Calculated properties

- Ba3Sn2O7 [I4/mmm, #139], vanadium-for-Sn substitution, 1/4 substitution: r²SCAN substitution energy -2.3 eV